With r2SCAN, we obtain for a HgGaSbTe(012) slab (space group I212121) a surface energy of 0.3 J/m2.
With r2SCAN, we obtain for LiCrGeO4 (space group P4122) a net magnetic moment of 0.0 μB/atom.
With r2SCAN+rVV10, we obtain for CaZn2Te3 (space group Cc) a density of 4.72 g/cm³, an energy above competing phases of 165 meV/atom and a cohesive energy of 3.02 eV/atom.
Calculations on ScZrRu2 (space group Fm-3m) (pair: Sc Zr) with a learned potential yield a cost of the cheapest exchange of two atoms by a learned potential, in cells that it relaxed and DFT didn't of 0.06 eV and a height of the lowest other order in the smallest cells, or in any if it lies clearly below the crystal, by a learned potential, in cells that it relaxed and DFT didn't of 0.0 meV per atom.
Calculations on scheelite-type HfGeO4 with HSE06 yield a lattice thermal conductivity in HSE06 at 300 K in the best direction of 13.75 W/(m K).
Calculations on SnWO4 (space group Pnna) with r2SCAN yield a calculated band gap of 1.5 eV. As measured, SnWO4 (Pnna) has a band gap of 1.7 eV (α, approximate).
Calculations on the (001) surface of LiTlTe (space group P4/nmm) with r2SCAN+rVV10 yield a surface energy of 0.3 J/m2.
Calculations on a Ni3Sn-type La3Al(21-30) slab (space group P63/mmc) with r2SCAN yield a surface energy of 0.9 J/m2.
With r2SCAN+rVV10, we obtain for the (110) surface of Cs2CaSe2 (space group Ibam) a surface energy of 0.3 J/m2.
Calculations on Mg2PtSi2 (space group C2/m) with r2SCAN yield a volume of 17 Å³/atom.
With r2SCAN, we obtain for Bi6MgO12 (space group R-3) a density of 8.77 g/cm³, an energy above competing phases of 139 meV/atom, a cohesive energy of 3.82 eV/atom and a states at Fermi level of 0.21 per eV per atom.
Calculations on chalcopyrite ZnSnP2 (space group I-42d) with r2SCAN+rVV10 yield a lattice thermal conductivity in its best direction at 300 K by the Boltzmann equation in r2SCAN of 41.15 W/(m K).